Calculated properties

We ran MACE-MPA-0+D3(BJ) (machine-learned potential) on AlIn$_{3}$P$_{2}$AsSb (No. 1) (+1% uniaxial deformation along [010]) and found that its lowest zone-center optical phonon frequency (negative if imaginary) is 59.47 cm-1.
When CaAg$_{2}$Se$_{2}$ (No. 139) is calculated with DFT (r2SCAN), the calculated minimum direct energy gap is 1.144 eV.
When cubic perovskite LAO is calculated with DFT (LDA), the calculated minimum direct energy gap is 3.394 eV. Measurements on LaAlO3 (perovskite, R-3c) find a band gap of 5.6 eV.
We ran MS-PBEl on Zr$_{3}$VN$_{2}$ (No. 38) (remark: doubtful: it includes the strain energy of another functional's geometry) and found that its formation energy from the elements is -1.06 eV per atom.
When P$_{2}$Se$_{3}$ (diphosphorus triselenide) (No. 164) is calculated with MACE-MPA-0+D3(BJ) (machine-learned potential), the elastic tensor component C$_{44}$ is 16.64 GPa and the Hill-averaged Poisson ratio is 0.316.
When AgY2ScC (P4/mmm) is calculated with DFT-PBEsol, the formation energy from the elements is -0.33 eV per atom.
We ran DFT-PBEsol on Ga$_{3}$BP$_{3}$Sb (No. 156) and found that its density of states N(E) averaged over approximately E$_{F}$ ± 0.2 eV is 0.161 states/eV per atom, its isotropic shear modulus μ (Hill approximation) is 32.86 GPa, its VRH Young's modulus is 86.70 GPa, its elastic tensor component C$_{11}$ is 108.5 GPa, its elastic tensor component C$_{12}$ is 66.71 GPa and its elastic tensor component C$_{13}$ is 45.77 GPa.
We ran MACE-MPA-0 (machine-learned potential) on TiCuB (No. 63) (-2.25% biaxial strain in (001), no Poisson relaxation) and found that its energy difference ΔE with respect to the unstrained lattice is 14.77 meV/atom and its mean biaxial stress (tension positive) is -10.39 GPa.
When Pb$_{3}$Sb$_{2}$S$_{4}$Te$_{2}$ (No. 166) is calculated with BEEF-vdW, the cell volume per atom is 29.6 Å³/atom.
We ran DFT-PBEsol on ScInGa2N4 (P2/m) (+1% uniaxial strain along [001]) and found that its cell volume per atom is 10.7 Å³/atom.
We ran r2SCAN+rVV10 on Cd$_{4}$MgSe$_{2}$Te$_{3}$ (No. 44) and found that its calculated VBM–CBM gap is 1.29 eV.
When LiK$_{2}$AgO$_{2}$ (No. 139) is calculated with DFT-PBEsol, the cell volume per atom is 19.3 Å³/atom.